Simulation summary

We ran r2SCAN on Y2In2Se3S3 (P1) and found that its highest Γ-point phonon frequency of the simulation cell is 307.7 cm⁻¹ and its enthalpy of mixing ΔH_mix from the R3c end members YInSe3 and YInS3 is 4.427 meV atom⁻¹.
We ran PET-MAD-S 1.6 (machine-learned potential) on Cs2Sb2STe2Se (No. 1) and found that its highest Γ-point phonon frequency of the simulation cell is 316.7 cm⁻¹.
When ZnGa2S4 (No. 12) is calculated with r2SCAN+rVV10, the highest Γ-point phonon frequency of the simulation cell is 469.6 cm⁻¹.
We ran r2SCAN on Ba3TaNbO8 (R3m) and found that its highest Γ-point phonon frequency of the simulation cell is 878.0 cm⁻¹.
When LaCuAl2Ga (No. 42) is calculated with MACE-MPA-0 (machine-learned potential), the highest Γ-point phonon frequency of the simulation cell is 300.2 cm⁻¹ and the enthalpy of mixing ΔH_mix from the I4mm end members LaCuGa3 and LaCuAl3 is -39.66 meV atom⁻¹.
When BaSr3Ca4Sn4 (No. 6) is calculated with HSE06, the highest Γ-point phonon frequency of the simulation cell is 184.3 cm⁻¹ and the enthalpy of mixing ΔH_mix from the Pnma end members BaCaSn and SrCaSn is 2.465 meV atom⁻¹.
We ran r2SCAN on In2Ga2As3P (No. 160) and found that its highest Γ-point phonon frequency of the simulation cell is 369.8 cm⁻¹ and its enthalpy of mixing ΔH_mix from the R-3m end members InGaP2 and InGaAs2 is 1.064 meV atom⁻¹.
We ran r2SCAN+D3(BJ)-ATM on Rb2MgCl4 (No. 139) and found that its highest Γ-point phonon frequency of the simulation cell is 291.8 cm⁻¹.
We ran PBEsol on Sr3STe2 (No. 12) and found that its highest Γ-point phonon frequency of the simulation cell is 205.8 cm⁻¹.
When In2GaAl2P3Sb2 (No. 8) is calculated with HSE06, the highest Γ-point phonon frequency of the simulation cell is 419.6 cm⁻¹ and the enthalpy of mixing ΔH_mix from the Imm2 end members Ga3Al2P3Sb2 and In3Al2P3Sb2 is -2.364 meV atom⁻¹.
When Fr2Ag2TiTe4 (No. 21) is calculated with r2SCAN, the highest Γ-point phonon frequency of the simulation cell is 275.4 cm⁻¹.
We ran r2SCAN on Al4S4TeSe (No. 44) and found that its highest Γ-point phonon frequency of the simulation cell is 493.7 cm⁻¹ and its enthalpy of mixing ΔH_mix from the I41md end members Al2S2Se and Al2S2Te is 1.436 meV atom⁻¹.
When Ta2Nb2Co4Si3Ge (I-42m) is calculated with r2SCAN, the highest Γ-point phonon frequency of the simulation cell is 373.0 cm⁻¹ and the enthalpy of mixing ΔH_mix from the P-4m2 end members TaNbCo2Si2 and TaNbCo2Ge2 is -1.433 meV atom⁻¹.
When PbFBr (P21/m) is calculated with rVV10, the highest Γ-point phonon frequency of the simulation cell is 329.0 cm⁻¹.
When K2TiF4Cl2 (C2/m) is calculated with r2SCAN, the highest Γ-point phonon frequency of the simulation cell is 600.7 cm⁻¹.
We ran PBEsol on Mg5S3Se2 (No. 8) and found that its highest Γ-point phonon frequency of the simulation cell is 359.0 cm⁻¹.